Computed values

According to RPBE, a substitutional Au impurity in face-centered cubic Pt (remark: the same calculation in PBEsol missed its lab check) has a relaxation volume ΔV_rel of 2.2 Å3, a slope of the defect formation energy versus biaxial strain in the (111) plane (tensile positive) of -24 meV/% and a strain derivative of the defect formation energy under uniaxial tension along [100] of -5 meV/%.